DFT results

We ran BLYP on neutral interstitial lanthanum in La5Sb3 [P6_3/mcm, #193] (supercell size: 32 atoms, chemical potential limit: Sb-rich) (remark: doubtful: it includes the strain energy of another functional's geometry) and found that its formation enthalpy is 3.62 eV.